Simulation summary

RhSbP (space group P21/c), (100) surface, ending in Sb over Rh | DFT-r2SCAN | calculated gap at face: 0.00 eV
rhombohedral YOF(011̄2) surface, top layer OF, then Y | DFT-r2SCAN | calculated gap at face: 5.23 eV
Zn2Sn2Sb3P (space group C2), (001) surface, ending in half a plane of Sb over Zn | r²SCAN+rVV10 | calculated gap at face: 0.31 eV
hexagonal Ta₄SrO₁₁(101̄0) surface (space group P6₃22), top layer 2 O, then 2 O and 2 Ta | DFT-r2SCAN | calculated gap at face: 3.47 eV
Ca2HfO4 (space group Pbam), (010) surface, ending in O over Ca | DFT-r2SCAN | calculated gap at face: 3.81 eV
cubic perovskite TiPbO₃(210) surface, top layer half a layer of PbO, then TiO₂ | DFT-r2SCAN | calculated gap at face: 1.92 eV
triclinic CuWO4 (space group P-1), (101) surface, ending in O over O | DFT-r2SCAN | calculated gap at face: 0.82 eV
ullmannite-type IrSbSe(110) surface, top layer Se, then Ir₂SbSe | DFT-r2SCAN | calculated gap at face: 0.11 eV
orthorhombic VSr₂O₄Cl(010) surface (space group Pbcm), top layer Sr, then 2 O | DFT-r2SCAN | calculated gap at face: 3.97 eV
monoclinic PbS₃(100) surface (space group P2₁/m), top layer Pb, then S | r²SCAN+rVV10 | calculated gap at face: 0.36 eV
orthorhombic LiVO₅P(001) surface, top layer half a layer of O, then V, O, P, Li₂O₄, P, O, V and 4 O | r²SCAN+U | calculated gap at face: 1.78 eV
β-ZnP2 (space group P21/c), (001) surface, ending in P over P and ZnP | DFT-r2SCAN | calculated gap at face: 0.45 eV
triclinic Ba₂UO₁₀P₂(001) surface (space group P1̄), top layer P, then O | DFT-r2SCAN | calculated gap at face: 2.12 eV
2H-ZnS(101̄0) surface, top layer ZnS, then ZnS | DFT-r2SCAN | calculated gap at face: 2.78 eV
Ca2V3O8 (space group C2/m), (100) surface, ending in Ca over 4 O | r²SCAN+U | calculated gap at face: 0.96 eV
CdZnS2 (space group P-4m2), (001) surface, ending in half a plane of Cd over S | DFT-r2SCAN | calculated gap at face: 1.93 eV
monoclinic Ba₂GeSe₄(001) surface (space group P2₁/m), top layer Ba, then Se | r²SCAN+rVV10 | calculated gap at face: 1.66 eV
monoclinic WNiLaNaO₆(100) surface (space group P2₁/m), top layer 2 O, then O and Na | r²SCAN+U | calculated gap at face: 2.50 eV
Ba2Pd(PO4)2 (space group C2/m), (20-1) surface, ending in Ba over O | DFT-r2SCAN | calculated gap at face: 1.75 eV
cubic Zn₄B₆O₁₂Te(110) surface (space group I4̄3m), top layer half a layer of B, then 2 O | DFT-r2SCAN | calculated gap at face: 3.73 eV
double perovskite FeCa₂SbO₆(010) surface, top layer 2 O, then Ca | r²SCAN+U | calculated gap at face: 1.91 eV
inverse spinel Fe₂MgO₄(110) surface (space group Imma), top layer half a layer of Fe, then MgFeO₄ | r²SCAN+U | calculated gap at face: 0.88 eV
tetragonal SrCu₂B₂O₆(001) surface (space group I4/mcm), top layer half a layer of Sr, then Cu₂B₂O₆ | DFT-r2SCAN | calculated gap at face: 1.30 eV
cubic SnPtTh(110) surface (space group F4̄3m), top layer SnPtTh, then SnPtTh | DFT-r2SCAN | calculated gap at face: 0.00 eV
Mn(SO4)2 (space group C2/m), (100) surface, ending in O over S, O and 2 O | r²SCAN+U+rVV10 | calculated gap at face: 1.99 eV
monoclinic TaLi₅O₅(110) surface (space group C2/m), top layer half a layer of O, then Li | DFT-r2SCAN | calculated gap at face: 4.07 eV
zinc-blende BN(110) surface, top layer BN, then BN | DFT-r2SCAN | calculated gap at face: 3.13 eV
orthorhombic SnHfO₄(010) surface (space group Cmmm), top layer O, then HfSnO₂ | DFT-r2SCAN | calculated gap at face: 2.21 eV
zircon-type ScAsO4 (space group I41/amd), (101) surface, ending in Sc over 2 O | DFT-r2SCAN | calculated gap at face: 4.19 eV
chalcopyrite MgSiP2 (space group I-42d), (001) surface, ending in half a plane of P over MgSi | DFT-r2SCAN | calculated gap at face: 0.24 eV
Ag2SiO3 (space group P212121), (010) surface, ending in Ag over O and AgSi | DFT-r2SCAN | calculated gap at face: 1.01 eV
CuAuF4 (space group P-1), (100) surface, ending in half a plane of Cu over F | DFT-r2SCAN | calculated gap at face: 0.67 eV